Simulation summary

Task: estimate the r2SCAN+rVV10 result for NaAgMgBr4 (space group Imma).
Answer: electron mass (along b) 0.27 m_e, electron mass (along c) 0.30 m_e and electron mass (along a) 0.33 m_e

Q: What does DFT (r2SCAN) give for B8O (space group C2/m)?
A: The electron mass (along b) is 0.42 m_e, the electron mass (at 6° from a) is 0.70 m_e and the electron mass (at 6° from the normal to the ab plane) is 1.1 m_e.

Task: estimate the r2SCAN+rVV10 result for C7H4FeN2O6 (space group Pna21).
Answer: electron mass (along c) 13 m_e and electron mass (along b) 23 m_e

Q: What does r2SCAN+rVV10 give for Tl2HI2 (space group C2/m)?
A: The electron mass (at 6° from [101]) is 0.35 m_e, the electron mass (along b) is 0.39 m_e and the electron mass (at 21° from [10−1]) is 1.3 m_e.

Q: What does DFT (r2SCAN) give for Pa2O4S (space group R-3m)?
A: The electron mass (in the ab plane) is 7.1 m_e and the electron mass (along c) is 1.8 m_e.

Q: What does DFT (r2SCAN) give for Na9O2Br3 (space group P-3m1)?
A: The electron mass (in the ab plane) is 0.64 m_e and the electron mass (along c) is 0.19 m_e.

Task: estimate the r2SCAN+rVV10 result for ZrPoO (space group P4/nmm).
Answer: electron mass (in the ab plane) 1.0 m_e and electron mass (along c) 3.5 m_e

Task: estimate the r2SCAN+U result for Ce6OsBr10 (space group P-1).
Answer: electron mass (at 10° from [110]) 18 m_e

Q: What does r2SCAN+U give for Ac4NiAl3O12 (space group I4/mmm)?
A: The electron mass (in the ab plane) is 4.4 m_e.

Q: What does r2SCAN+rVV10 give for CsRbOsO4 (space group I-4)?
A: The electron mass (in the ab plane) is 5.7 m_e and the electron mass (along c) is 2.6 m_e.

Task: estimate the r2SCAN+rVV10 result for Rb4HCl2F (space group P2/m).
Answer: electron mass (along b) 0.67 m_e, electron mass (at 9° from [101]) 1.1 m_e and electron mass (at 9° from [10−1]) 2.6 m_e

Q: What does r2SCAN+rVV10 give for Na5H29I2O24 (space group P-1)?
A: The electron mass (at 2° from c) is 1.1 m_e, the electron mass (normal to the ac plane) is 1.6 m_e and the electron mass (at 9° from a) is 2.2 m_e.

Q: What does DFT (r2SCAN) give for NaSb3O4Cl2 (space group Amm2)?
A: The electron mass (along b) is 0.43 m_e, the electron mass (along a) is 0.50 m_e and the electron mass (along c) is 1.9 m_e.

Q: What does r2SCAN+rVV10 give for silver metaborate (space group C2/c)?
A: The electron mass (normal to the bc plane) is 0.41 m_e, the electron mass (along b) is 0.88 m_e and the electron mass (along c) is 1.8 m_e.

Task: estimate the r2SCAN+rVV10 result for C4H7N3O5S (space group Cc).
Answer: electron mass (along c) 5.9 m_e and electron mass (along b) 48 m_e

Task: estimate the r2SCAN+rVV10 result for CaBi2O4 (space group C2/m).
Answer: electron mass (at 15° from the normal to the bc plane) 0.35 m_e, electron mass (along b) 0.48 m_e and electron mass (at 15° from c) 1.1 m_e

Q: What does r2SCAN+U+rVV10 give for MnSn2F6 (space group P-3m1)?
A: The electron mass (in the ab plane) is 0.59 m_e and the electron mass (along c) is 0.84 m_e.

Task: estimate the r2SCAN+rVV10 result for RbLi2PSe4 (space group I-42m).
Answer: electron mass (in the ab plane) 0.63 m_e and electron mass (along c) 0.49 m_e

Q: What does r2SCAN+rVV10 give for (NH4)2Cd3(SO4)3(OH)2·2H2O (space group Cmc21)?
A: The electron mass (along c) is 0.50 m_e, the electron mass (along b) is 0.52 m_e and the electron mass (along a) is 0.65 m_e.

Q: What does DFT (r2SCAN) give for Ca6FeN5 (space group P63/mcm)?
A: The electron mass (in the ab plane) is 2.4 m_e.

Q: What does r2SCAN+U give for BaCo(SeO3)2 (space group Pnma)?
A: The electron mass (along a) is 2.4 m_e, the electron mass (along b) is 3.8 m_e and the electron mass (along c) is 4.0 m_e.

Task: estimate the DFT (r2SCAN) result for Ba2NbVS6 (space group C2/m).
Answer: electron mass (along b) 0.40 m_e, electron mass (at 2° from a) 1.2 m_e and electron mass (at 2° from the normal to the ab plane) 9.6 m_e

Q: What does r2SCAN+U give for nickel(II) niobate (space group P1)?
A: The electron mass (along [1−10]) is 0.93 m_e, the electron mass (at 5° from [111]) is 4.8 m_e and the electron mass (at 8° from [11−1]) is 8.1 m_e.

Task: estimate the r2SCAN+U result for CaMgMnCl6 (space group P42nm).
Answer: electron mass (in the ab plane) 27 m_e and electron mass (along c) 2.6 m_e